Computed values

- tetragonal Ag₂BO₄Sc in I4̄, +3.6% shear strain between [100] and [001]: r²SCAN wavenumber of the lowest-lying optical phonon at the Brillouin zone centre (negative if imaginary) 62.72 cm⁻¹, mean high-frequency relative permittivity 4.598, n_∞ (orientational average) 2.144
- NiAs-type PtSn in P6₃/mmc, -0.75% biaxial strain in the (0001) plane: HSE06 DOS near E_F (about ±0.2 eV) 0.298 states/eV per atom, ⟨v_F⟩ 12.65 10⁵ m/s, strain energy per atom 2.188 meV atom⁻¹, average of the two in-plane principal stresses (tension taken as positive) -2.097 GPa
- orthorhombic ordered Sc₀.₇₅In₀.₂₅N in Cmmm: HSE06 theoretical direct gap E_g,dir 1.867 eV
- Rb2LiBiCl6 in Fm-3m: MACE-MPA-0 (machine-learned potential) atomic volume 29.9 Å³/atom
- Fr3LuF6 in I4/m: r²SCAN a-axis length 6.909 Å, lattice constant c 10.20 Å, mass density 6.537 g/cm^3, mean nearest-neighbour (NN) spacing 2.412 Å
- D022 VPd3 in I4/mmm, +2% biaxial strain in the (001) plane: r²SCAN out-of-plane strain normal to (001) -2.103 %
- cubic GeZn₂ in Fm3̄m: N12-SX theoretical energy band gap 0.00 eV
- monoclinic HfMnTi₄ in C2/m: PBEsol compression modulus 133 GPa
- monoclinic ordered Cd₀.₂₅Zn₀.₇₅WO₄ in P2, on the lattice of MgZn3W4O16: r²SCAN static relative permittivity 16.0
- monoclinic C₅Ta₆ in C2/m, +2% biaxial strain in the (001) plane, other dimensions held: PBEsol wavenumber of the lowest-lying optical phonon at the Brillouin zone centre (negative if imaginary) 112.9 cm⁻¹
- orthorhombic MgPb₄Se₅ in Immm: PET-MAD-S 1.6 (machine-learned potential) compression modulus 49 GPa
- orthorhombic Al₃As₅B₂ in Imm2: PET-MAD-S 1.6 (machine-learned potential) formation energy -0.24 eV/atom